Computed values

r2SCAN+U fit to orders, Monte Carlo predicts that AuF6KNi [I-4m2, no. 119] (transition: Néel) has a Néel point from a spin-model fit to magnetic orders of 39 K.